First-principles data

With harmonic transition-state theory on optB88-vdW//rev-vdW-DF2, we obtain for the reaction SiC(CH3)(NCH3)2* → Me-amd* + Si* on Ni/Si-terminated NiSi(010) (axes b < a < c) (Me-amd: N,N'-dimethylacetamidinate) (remark: the same calculation in rev-vdW-DF2 missed its lab check on barriers; the surface itself rearranges; a pose that displaces a surface atom is lower) a log10 of the forward rate constant in s⁻¹ (200 °C) of 10.5, a log10 of the forward rate constant in s⁻¹ (300 °C) of 11.0 and a log10 of the forward rate constant in s⁻¹ (400 °C) of 11.3.